Calculated properties

formula, symmetry, case, method, atomic volume [Å³/atom]
PbRuTeO6, "P312, #149", at a pressure of 10 GPa, r2SCAN, 13